At the LDA level, Mg₇Zn [#225] (remark: doubtful: the k-mesh, or the interpolation on it, may be too coarse) shows a density of states within about 0.2 eV of the Fermi level of 0.437 states/eV per atom.